LiCu2Ge (Fm-3m, cubic) was studied in the RPA on formation and cohesion (on PBEsol's orbitals), where its ACFDT-RPA formation energy equals -0.20 eV atom⁻¹ and its cohesive energy E_coh from ACFDT-RPA equals 3.09 eV atom⁻¹.